We ran HSE06 on Ag2P2O7 (C2/m, no. 12) (applied [001]–[010] shear of +2.25%) and found that its calculated band gap is 0.52 eV.

When Sr6SnO8 (Fm-3m, no. 225) is calculated with LDA, the calculated band gap is 2.30 eV.

When Y2SbTe (R3m) is calculated with HSE06, the calculated band gap is 0.00 eV.

We ran HSE06 on AlBN2 (Pmc2_1, no. 26) and found that its calculated band gap is 5.51 eV.

When LiAg3O2 (Pn-3m, no. 224) is calculated with HSE06, the calculated band gap is 0.00 eV.

When magnesium metasilicate (C2/m, no. 12) (+1.6% isotropic strain within the (001) plane) is calculated with DD-RSH-CAM, the calculated band gap is 8.68 eV. When unstrained MgSiO3 (enstatite, Pbca) is measured, the band gap is 8.8 eV (300 K, normal-incidence specular reflectance).

When molybdenum disulfide (P-6m2, no. 187) is calculated with revPBE0, the calculated band gap is 2.48 eV.

We ran r2SCAN on Li2HgCl3I (P1, no. 1) and found that its calculated band gap is 2.77 eV.

When HfSnO4 (P2_1/c, no. 14) is calculated with HSE06, the calculated band gap is 4.38 eV.

We ran optB88-vdW on 8H-silicon carbide (under 4 GPa) and found that its calculated band gap is 1.94 eV. Measurements on SiC (8H, P63mc) at ambient pressure find a band gap of 2.86 eV (indirect, exciton gap).

When tin sesquioxide (C2/m, no. 12) is calculated with GW (G0W0 from PBEsol), the calculated band gap is 2.24 eV.

When ZnAl2ZrN4 (Pm, no. 6) is calculated with r2SCANh, the calculated band gap is 3.64 eV.